- LiNbO₃ (lithium metaniobate) [C2/m, no. 12]: DFT (PBEsol) static dielectric constant 17.9 [observed: LiNbO3 (R3c): static permittivity = 28 (single crystal, 298 K, component along modulating field)]
- vacancy-ordered double perovskite cesium hexabromoplatinate(IV): DFT (PBEsol) (remark: doubtful) static dielectric constant 6.5
- KSrCO3F [P-6m2]: DFT (PBEsol) static dielectric constant 13.2
- ZrSiO4 [Cmmm]: DFT (PBEsol) static dielectric constant 27.9 [observed: ZrSiO4 (tetragonal, I41/amd): static permittivity = 12]
- AlBN₂ [P3m1, no. 156], biaxially strained by +3% in the (0001) plane: DFT (PBEsol) static dielectric constant 12.1
- 4H-SnS2 [P63mc], -0.8% biaxial strain in the (0001) plane: PBE+D3(BJ) static dielectric constant 14.7 [observed: unstrained SnS2 (P-3m1): static permittivity = 6.2 (along c, infrared reflectivity)]
- ordered Sn₀.₂₅Si₀.₇₅C [P4̄3m, no. 215], uniaxially strained by -1.2% along [111]: r2SCAN meta-GGA static dielectric constant 10.9
- rock-salt thallous bromide, uniaxially strained by +1.2% along [001]: DFT (PBEsol) static dielectric constant 19.2 [observed: unstrained TlBr (Pm-3m): static permittivity = 30.3 (298 K, 10^3 to 10^7 Hz)]
- rock-salt sodium bromide, under an applied pressure of 4 GPa: DFT (PBE) static dielectric constant 5.3 [observed: NaBr (NaCl type, Fm-3m) at ambient pressure: static permittivity = 6.4 (infrared reflectivity oscillator fit)]
- calcite calcium carbonate: r2SCAN meta-GGA static dielectric constant 8.5 [observed: static permittivity = 8.3 (calcite, 298 K)]
- MgTiO₃ (magnesium titanium trioxide) [R3̄, no. 148], using the MgSnO₃ cell parameters: r2SCAN meta-GGA static dielectric constant 25.1 [observed: unstrained MgTiO3 (R-3): static permittivity = 16 (microwave circulator material)]
- ordered In₀.₅Al₀.₅N [P3m1, no. 156]: DFT (PBE) (remark: doubtful) static dielectric constant 11.3
- Cd₂ZnS₂Se [Imm2, no. 44], biaxially strained by -2.4% in the (010) plane, cell otherwise fixed: DFT (PBE) (remark: doubtful) static dielectric constant 10.0
- HfZrN2F2 [P-4m2]: DFT (PBEsol) static dielectric constant 31.5
- rock-salt lithium chloride [Fm3̄m, no. 225], biaxially strained by +4.5% in the (110) plane: r2SCAN meta-GGA static dielectric constant 26.1 [observed: unstrained LiCl (Fm-3m): static permittivity = 11.05 (298 K, at 2 MHz)]
- SrCeO₃ (strontium cerium oxide) [P3m1, no. 156], biaxially strained by -2% in the (0001) plane: DFT (PBE) static dielectric constant 24.1
- rock-salt BaTe [Fm-3m]: DFT (PBEsol) static dielectric constant 12.8
- YInN2 [P3m1]: DFT (PBEsol) static dielectric constant 41.8
- cubic strontium difluoride: DFT (PBEsol) static dielectric constant 7.1 [observed: static permittivity = 6.5 (300 K, 500 Hz to 100 GHz)]
- ordered Al₀.₅Ga₁.₅O₃ [R3, no. 146], biaxially strained by +1.5% in the (0001) plane: DFT (PBE) static dielectric constant 16.0
- SiO₂ (silicon(IV) oxide) [P4₂/mnm, no. 136], using the GeO₂ cell parameters: DFT (PBEsol) static dielectric constant 28.8 [observed: unstrained SiO2 (amorphous, fused silica): static permittivity = 3.78]
- ZrS₂ (zirconium disulphide) [P3̄m1, no. 164], biaxially strained by -1.5% in the (0001) plane, cell otherwise fixed: PBE+D3(BJ) static dielectric constant 37.9 [observed: unstrained ZrS2 (CdI2 type, P-3m1): static permittivity = 34.5 (in the basal plane, 298 K, from oscillator fit to reflectance, infrared reflectance)]
- MgBeO₂ [P3m1, no. 156], uniaxially strained by +0.5% along [11̄00]: DFT (PBEsol) static dielectric constant 10.7
- wurtzite cadmium(II) sulfide: DFT (PBEsol) (remark: doubtful) static dielectric constant 9.6 [observed: static permittivity = 9.1 (hexagonal, 298 K)]